W3Hf on amorphous HfSiO4
functional: r2SCAN
remark: a learned potential made the glass; this method failed a lab check: effective work function on HfO₂
gate electrode EWF: 3.970 eV